According to r2SCAN+rVV10, AgAlBr4 (P-42c) has an average atomic basin volume of silver from Bader analysis of 24.5 Å^3, an average atomic basin volume of aluminum from Bader analysis of 5.4 Å^3 and an average atomic basin volume of bromine from Bader analysis of 40.1 Å^3.
At the r2SCAN+rVV10 level, PaZrI6 (P-31m) shows an electric field gradient (EFG) Vzz at zirconium nuclei of -12.0 ×10²¹ V/m², a quadrupole asymmetry parameter for zirconium of 0.00, an absolute value of the nuclear quadrupole coupling constant of zirconium of 51.1 MHz, a frequency of the uppermost Zr NQR line of 15.3 MHz, an electric field gradient (EFG) Vzz at iodine nuclei of 15.4 ×10²¹ V/m² and a quadrupole asymmetry parameter for iodine of 0.69.
At the r2SCAN level, LaCo3Zn2 (P6/mmm) shows a La 5d orbital occupancy per atom of 2.8, a barycentre of the filled part of the La 5d band referenced to the Fermi energy of -2.72 eV, a La 4f orbital occupancy per atom of 0.2, a barycentre of the filled part of the La 4f band referenced to the Fermi energy of -1.65 eV, a Co 3d orbital occupancy per atom of 7.8 and a barycentre of the filled part of the Co 3d band referenced to the Fermi energy of -2.32 eV.
At the r2SCAN level, K2Zn3(SeO3)4 (C2/c) shows an electric field gradient (EFG) Vzz at potassium nuclei of 1.41 ×10²¹ V/m², a quadrupole asymmetry parameter for potassium of 0.20, an absolute value of the nuclear quadrupole coupling constant of potassium of 2.05 MHz and a frequency of the uppermost K NQR line of 1.03 MHz.
According to r2SCAN, Cs3RbTl2F9 (P-3m1) has an enthalpy of formation of -2.5 eV atom⁻¹.
At the r2SCAN level, Ba2MgRhO6 (Fm-3m) shows a largest sphere-integrated spin magnetic moment of 1.18 μB.
According to r2SCAN, Sr3Pd2Cu4 (C2/m) has a calculated bandgap of 0.0 eV.
At the r2SCAN+rVV10 level, C2O5F2 (P41212) shows an effective hole mass parallel to the ab plane of 16 m_0 and a hole effective mass along the c axis of 11 m_0.